[LAK on r2SCAN geometries] low-density a-InGaZnO₄ model with ρ = 4.75 g·cm⁻³, O atom (bonded to 2 In, 1 Ga and 1 Zn; 2.57 Å from the defect) at an O vacancy holding one H (charge +1; as H on metal; the missing O was bonded to 1 In, 1 Ga and 2 Zn; nearest metals Zn at 1.7 Å, Zn at 1.9 Å, Ga at 2.2 Å, In at 2.5 Å and Zn at 3.1 Å) (remark: such values missed their lab check; a learned potential made the glass): C_Q (e²qQ/h) of ¹⁷O = 4.38 MHz